Simulation summary

According to r2SCAN+rVV10 with HSE06 band edges, Fd-3m Si(110) on F-43m GaP(110) has a VBO (film relative to the substrate) of 0.35 eV. As measured, the interface of Si with GaP has a valence band offset of 0.8 eV (Si's edge is the higher, (110) face, amorphous or crystalline Si on GaP(110), photoemission).
At the r2SCAN+rVV10 with HSE06 band edges level, Imm2 Cu2GeTe3(121) on I4/mmm Sr4As2O(101) (remark: this method failed a lab check: a barrier's change between two metals on one substrate) shows a Schottky barrier to the conduction band of 1.42 eV and a Schottky barrier to the valence band of 0.33 eV.
At the r²SCAN level, a DyLaO<sub>3</sub>/GaN stack (remark: a learned potential made the glass) shows an insulator density of 6.925 g/cm^3 and a high-frequency dielectric constant of the insulator of 3.981.
According to r2SCAN+rVV10 with HSE06 band edges, ThOTe (001)/AgCoO<sub>2</sub> (10-10) has a VBO (film relative to the substrate) of 0.93 eV and a CBO (film relative to the substrate) of -1.33 eV.
At the r2SCAN+rVV10 with HSE06 band edges level, a NiAl (110)/rock salt-structured NaF (001) stack shows a Schottky barrier to the conduction band of 3.10 eV.
According to r2SCAN+rVV10, TiSi (210) with a Ta<sub>4</sub>N<sub>5</sub> (001) overlayer has a work per unit area to separate the interface into two free surfaces of 1.89 J/m², a closest atomic contact across the interface of 1.84 angstrom and a contact potential difference Φ(film) − Φ(substrate) of -1.60 eV.
According to r2SCAN+rVV10, KLaTe<sub>2</sub> (10-14) with a BeSiN<sub>2</sub> (010) overlayer has a work per unit area to separate the interface into two free surfaces of 1.04 J/m², a closest atomic contact across the interface of 2.58 angstrom and a potential step due to the interface dipole of 1.19 eV.
At the r2SCAN with HSE06 band edges level, a largely disordered Tl<sub>3</sub>Ag/ZrO<sub>2</sub> stack (remark: a learned potential made the glass; doubtful) shows a Schottky barrier to the valence band of 4.139 eV.